Calculated properties

Calculations on HfSc5Au8 (space group Cmmm) with r2SCAN+SOC (remark: doubtful: it includes the strain energy of another functional's geometry) yield an energy of mixing from Sc3Au4 and Hf3Au4 in the I4/mmm structure of 23.65 meV/atom.